{"compound": "Ti6V3WSi6", "space_group": "P312", "method": "r²SCAN", "density ρ [g/cc]": 5.684, "average distance from each atom to its closest neighbor [Å]": 2.525, "unit-cell parameter a [Å]": 7.334, "unit cell dimension c [Å]": 4.969, "mean nearest-neighbour (NN) distance of vanadium for a coordination number of 8 [Å]": 2.539, "mean nearest-neighbour (NN) distance of tungsten for a coordination number of 8 [Å]": 2.571}